Simulation summary

Co substituting for Cu at the Σ5 (310)[001] symmetric tilt grain boundary in θ-CuAl2, solute coverage of 1.1 nm⁻² / r2SCAN meta-GGA (remark: not checked against measurements; may include another fault beside the boundary) / energy of segregation from the same kind of site in bulk CuAl2 to the most stable site (negative if bound): -0.09 eV